{"formula": "otherwise hydrogen-covered (0001) face of 4H-SiC with bilayer steps", "case": "reaction AlCl3(g) → AlCl2* + Cl* (dissociative adsorption) at two neighbouring atoms of a step's edge (bare C and bare C), slab model with a 2.62 nm² lateral cell", "xc": "r²SCAN+rVV10", "length of the new Al-C bond in the product [Å]": 2.02, "length of the new Cl-C bond in the product [Å]": 1.83}